Simulation summary

When an O atom (neighbours Zn at 1.89 Å (which has 4 O), In at 2.04 Å (6 O), In at 2.04 Å (5 O)) in InGaZnO4 (amorphous, quench rate = 3 K/ps) (defect-free, quenched sample 1, 1 eV broadening, energy scale calibrated to ZnO's measured peak) is calculated with LAK with a full core hole on r2SCAN geometries (remark: such values missed their lab check; a learned potential made the glass), the location of the 5th of 5 maxima in the O K-edge absorption cross-section is 546.8 eV. We ran r2SCAN with half a core hole on an O atom (neighbours Zn at 1.97 Å (which has 4 O), Zn at 1.97 Å (4 O), In at 2.08 Å (5 O), Zn at 2.19 Å (5 O)) in amorphous 5:1:6 indium-gallium-zinc oxide (defect-free, quenched sample 2, 1 eV broadening, energy scale calibrated to ZnO's measured peak) (remark: such values missed their lab check; a learned potential made the glass) and found that its location of the 5th of 5 maxima in the O K-edge absorption cross-section is 545.6 eV.